Pt3PdSi4 (Pm) / PBE (remark: doubtful: it includes the strain energy of another functional's geometry) / energy of formation -0.63 eV per atom
SrPbBiTaO6 (Amm2), Amm2 ordered phase, 0% dissimilar pairs / PBEsol / energy of formation -2.10 eV per atom
Ga3Al3NAs5 (Pm) / PBEsol / energy of formation -0.38 eV per atom
TiSiC2 (P3m1) / r²SCAN (remark: doubtful: it includes the strain energy of another functional's geometry) / energy of formation -0.26 eV per atom
VSi (Cmmm) / PET-OMat-S (machine-learned potential) / energy of formation -0.31 eV per atom
Sr2ZrTiO6 (Amm2) / SevenNet-0+D3(BJ) (machine-learned potential) / energy of formation -3.27 eV per atom
TaCu (Pm-3m) / PBE (remark: doubtful: it includes the strain energy of another functional's geometry) / energy of formation 0.20 eV per atom
TiCrAlC (P-3m1), P3m1 order with 17% unlike pairs / PBE (remark: doubtful: it includes the strain energy of another functional's geometry) / energy of formation -0.44 eV per atom